1. SnZnAgNaS4 in I-4: PBEsol+D3 (remark: doubtful: it includes the strain energy of another functional's geometry) formation energy -0.65 eV/atom
2. TiNbRu6 in P4/mmm: r2SCAN phonon-limited resistivity at 300 K 24.0 μΩ cm